DFT results

r2SCAN+D3(BJ) gives a V<sub>S</sub><sup>0</sup> center (site 3 of 3) in NbWS<sub>3</sub>Te (Pm, No. 6) (vs. pure elements, 36 atoms/cell) a formation energy of 3.41 eV. HSE predicts that a V<sub>O</sub><sup>0</sup> center (site 2 of 5) in Y<sub>6</sub>TaNbO<sub>14</sub> (C2/m, No. 12) (vs. pure elements, 44 atoms/cell) has a formation energy of 5.52 eV. r2SCAN+D3(BJ) gives a V<sub>Ga</sub><sup>0</sup> center (site 3 of 5) in Ga<sub>5</sub>AlAs<sub>2</sub>Sb<sub>4</sub> (Pmm2, No. 25) (vs. pure elements, 24 atoms/cell) a formation energy of 2.77 eV. MS-B86bl gives a neutral Ge interstitial in SnGeSe4 (Pc) (36-atom cell, from the pure elements) (remark: doubtful: it includes the strain energy of another functional's geometry) a formation energy of 1.25 eV. PET-OMAD-S (machine-learned potential) gives a V<sub>S</sub><sup>0</sup> center (site 3 of 3) in Pb<sub>4</sub>SnS<sub>5</sub> (C2/m, No. 12) (vs. pure elements, 30 atoms/cell) (remark: doubtful: it includes the strain energy of another functional's geometry) a formation energy of 2.10 eV. PET-OMat-S+D3(BJ) (machine-learned potential) predicts that a V<sub>Li</sub><sup>0</sup> center (site 2 of 3) in Li<sub>7</sub>NbO<sub>6</sub> (R3, No. 146) (vs. pure elements, 28 atoms/cell) has a formation energy of 3.87 eV. DFT-LDA gives an Al<sub>Ru</sub><sup>0</sup> center (next to 6 Al and 3 U) in URuAl (P-62m, No. 189) (vs. pure elements, 27 atoms/cell) (remark: doubtful: it includes the strain energy of another functional's geometry) a formation energy of 1.60 eV. SevenNet-l3i5 (machine-learned potential) predicts that a V<sub>S</sub><sup>0</sup> center (site 6 of 7) in Be<sub>3</sub>CdZn<sub>3</sub>S<sub>7</sub> (R3m, No. 160) (vs. pure elements, 42 atoms/cell) has a formation energy of 1.11 eV. r²SCAN gives a Mg<sub>Ti</sub><sup>0</sup> center in MgTi<sub>3</sub>C (Pm-3m, No. 221) (vs. pure elements, 40 atoms/cell) a formation energy of 1.31 eV. GGA-PBEsol predicts that a F<sub>i</sub><sup>0</sup> center in sodium peroxide (Cmce, No. 64) (O-rich environment, 32 atoms per supercell) has a formation energy of -2.62 eV. r²SCAN gives a V<sub>Ti</sub><sup>0</sup> center (site 1 of 2) in BaTi<sub>4</sub>S<sub>8</sub> (R-3m, No. 166) (vs. pure elements, 26 atoms/cell) a formation energy of 5.82 eV. DFT-LDA gives a V<sub>Al</sub><sup>0</sup> center (site 1 of 2) in Ga<sub>3</sub>Al<sub>4</sub>P<sub>7</sub> (R3, No. 146) (vs. pure elements, 28 atoms/cell) (remark: doubtful: it includes the strain energy of another functional's geometry) a formation energy of 5.37 eV. GGA-PBEsol gives a neutral Ti vacancy in TiNbSn4 (I4/mcm) (24-atom cell, from the pure elements) a formation energy of 1.83 eV. mBEEF predicts that a V<sub>Au</sub><sup>0</sup> center (site 3 of 3) in Ca<sub>2</sub>MgAu<sub>4</sub>Ga<sub>3</sub> (P-4m2, No. 115) (vs. pure elements, 30 atoms/cell) (remark: doubtful: it includes the strain energy of another functional's geometry) has a formation energy of 2.18 eV. r²SCAN predicts that a neutral Fe-on-Al antisite in Fe5Al3 (Im-3m) (32-atom cell, Al-rich) has a formation energy of 0.15 eV. DFT-LDA gives a Li<sub>i</sub><sup>0</sup> center in ZrTi<sub>2</sub>Sn<sub>2</sub>S<sub>10</sub> (P3m1, No. 156) (vs. pure elements, 45 atoms/cell) (remark: doubtful: it includes the strain energy of another functional's geometry) a formation energy of -2.11 eV. HSE gives a Hg<sub>i</sub><sup>0</sup> center in Ag<sub>2</sub>HgSe<sub>2</sub> (C2/m, No. 12) (vs. pure elements, 35 atoms/cell) (remark: doubtful: it includes the strain energy of another functional's geometry) a formation energy of 1.28 eV. r2SCAN+SOC predicts that a Ge<sub>As</sub><sup>0</sup> center (5-fold site) in La<sub>2</sub>Ir<sub>4</sub>GeAs<sub>3</sub> (P-4m2, No. 115) (vs. pure elements, 30 atoms/cell) (remark: doubtful: it includes the strain energy of another functional's geometry) has a formation energy of -0.09 eV. r²SCAN gives a Ti<sub>Rh</sub><sup>0</sup> center (next to 4 Mg, 6 Rh and 4 Ti) in MgTi<sub>2</sub>Rh<sub>3</sub> (P4/mmm, No. 123) (vs. pure elements, 24 atoms/cell) a formation energy of 2.51 eV. DFT-LDA predicts that an Ag<sub>Cu</sub><sup>0</sup> center in AgCu<sub>2</sub>BiF<sub>8</sub> (I422, No. 97) (vs. pure elements, 24 atoms/cell) (remark: doubtful: it includes the strain energy of another functional's geometry) has a formation energy of 0.94 eV. LAK gives a V<sub>O</sub><sup>0</sup> center in CaBi<sub>2</sub>O<sub>6</sub> (P-31m, No. 162) (vs. pure elements, 27 atoms/cell) (remark: doubtful: it includes the strain energy of another functional's geometry) a formation energy of 1.81 eV. HSE gives a V<sub>N</sub><sup>0</sup> center in Sc<sub>2</sub>TiZnN (P4/mmm, No. 123) (vs. pure elements, 30 atoms/cell) (remark: doubtful: it includes the strain energy of another functional's geometry) a formation energy of 5.19 eV. MACE-MPA-0 (machine-learned potential) gives a V<sub>Ni</sub><sup>0</sup> center in NiZnGa (P4<sub>2</sub>/mmc, No. 131) (vs. pure elements, 24 atoms/cell) a formation energy of 1.34 eV. HSE predicts that a Ge<sub>Pt</sub><sup>0</sup> center in PtGaGe (F-43m, No. 216) (vs. pure elements, 24 atoms/cell) (remark: doubtful: it includes the strain energy of another functional's geometry) has a formation energy of 2.39 eV. r²SCAN predicts that a Si<sub>Ge</sub><sup>0</sup> center (site 1 of 2) in Ge<sub>2</sub>Si<sub>9</sub>C (Cm, No. 8) (vs. pure elements, 48 atoms/cell) has a formation energy of -0.15 eV. GGA-PBEsol gives an O<sub>i</sub><sup>0</sup> center in YCuF<sub>6</sub> (R-3, No. 148) (vs. pure elements, 32 atoms/cell) a formation energy of 2.03 eV. revTPSS gives a V<sub>Rh</sub><sup>0</sup> center in Fe<sub>4</sub>RhPt (F-43m, No. 216) (vs. pure elements, 24 atoms/cell) (remark: doubtful: it includes the strain energy of another functional's geometry) a formation energy of 3.07 eV. PBEsol+D3(BJ) predicts that a V<sub>Cu</sub><sup>0</sup> center (9-fold site) in AgCu<sub>2</sub>Al (P4mm, No. 99) (vs. pure elements, 32 atoms/cell) (remark: doubtful: it includes the strain energy of another functional's geometry) has a formation energy of 1.18 eV. HSE gives an Ag<sub>Ti</sub><sup>0</sup> center (next to 8 Al, 2 Ni and 2 Ti) in Ti<sub>4</sub>NiAgAl<sub>6</sub> (Imm2, No. 44) (vs. pure elements, 24 atoms/cell) (remark: doubtful: it includes the strain energy of another functional's geometry) a formation energy of 1.87 eV. r²SCAN predicts that a Se<sub>Ag</sub><sup>0</sup> center in AgSbSe<sub>3</sub> (C2/m, No. 12) (vs. pure elements, 30 atoms/cell) has a formation energy of 0.85 eV. HSE predicts that a V<sub>Au</sub><sup>0</sup> center in La<sub>2</sub>PtAuZn<sub>4</sub> (Amm2, No. 38) (vs. pure elements, 32 atoms/cell) (remark: doubtful: it includes the strain energy of another functional's geometry) has a formation energy of 1.58 eV. HSE predicts that a neutral Ga vacancy in YRu2Ga2B (P4/mmm) (24-atom cell, from the pure elements) (remark: doubtful: it includes the strain energy of another functional's geometry) has a formation energy of 2.89 eV.